First-principles data

Crystal & Symmetry & Functional & Volume [Å³ per atom] \\
\hline
PdSe2S4Cl2 & P-1 & r2SCAN+rVV10 & 24 \\
TiLiRbS₃ & C2/c & DFT (r2SCAN) & 23 \\
Ba₄O₃ & R-3m & r2SCAN+rVV10 & 26 \\
Ba4GaAs4 & P42/nmc & r2SCAN+rVV10 & 33 \\